Computed values

One impact of a neutral 25 eV Ar atom on hydroxylated α-Al2O3(0001), with 15.3 bridging OH per nm² (incident along the normal, aimed at a point 0.1 Å from the highest Al atom, on a line that passes 1.63 Å from H 0.8 Å above the top and 1.67 Å from H 0.8 Å above the top, slab at 0 K, at the moment of the greatest force on the projectile) was studied in r2SCAN molecular dynamics (remark: one trajectory, not a mean), where its force on the incident particle equals 30.2 eV/Å, its distance r from the incident particle to the nearest Al atom equals 1.64 angstrom and its signed depth of the projectile from the uppermost host atom (positive downward) equals -0.60 angstrom. One impact of a neutral 5 eV F atom on free monolayer of h-BN (incident along the normal, on a line that passes 0.71 Å from B at the top and 0.73 Å from N at the top, slab at 0 K, at the moment of the greatest force on the projectile) was studied in r2SCAN molecular dynamics (remark: one trajectory, not a mean), where its force on the incident particle equals 16.9 eV/Å, its distance r from the incident particle to the nearest B atom equals 1.23 angstrom, its signed depth of the projectile from the uppermost host atom (positive downward) equals -1.13 angstrom and its instantaneous projectile kinetic energy equals 0.70 eV. One impact of a neutral 50 eV Ar atom on clean W(110) surface (θ$_{i}$ = 75° from the normal, impact parameters b$_{1}$ = 1.83 Å and b$_{2}$ = 1.43 Å (both top-layer W), T$_{s}$ = 0 K, at F$_{max}$ on the projectile) was studied in r2SCAN molecular dynamics (remark: one trajectory, not a mean), where its force on the incident particle equals 11.5 eV/Å, its distance r from the incident particle to the nearest W atom equals 2.03 angstrom, its signed depth of the projectile from the uppermost host atom (positive downward) equals -1.80 angstrom and its instantaneous projectile kinetic energy equals 45.94 eV.